Calculated properties

V$_2$NP (P6$_3$/mmc) / PBEsol / stiffness matrix element C33 404.4 GPa / stiffness matrix element C44 167.2 GPa / Poisson's ratio (Voigt–Reuss–Hill average) 0.279 / polycrystalline longitudinal elastic wave velocity v$_l$ 8.539 km/s / transverse wave speed c$_T$ in a polycrystalline solid 4.730 km/s / Debye temperature from elastic wave velocities 712.9 K